When Rh(Au) in body-centered cubic Au (on 1 of 32 sublattice sites) is calculated with r2SCAN+SOC, the substitution energy is 0.50 eV.
We ran DFT-PBEsol on a (100) slab of Ta2Mo [P4/nmm] (8.0 Å thick film) and found that its surface energy is 3.23 J/m².
We ran MS-B86bl on the (11-20) surface of In2Al2PAs3 [P3m1] (10.3 Å film) and found that its calculated smallest direct gap is 1.486 eV.
We ran DFT-PBEsol on Nb(Zr)^0 (site 1 of 3) in Zr3Nb3C2N4 [P4mm] (48-atom supercell, referenced to the pure elements) and found that its formation energy is 1.51 eV.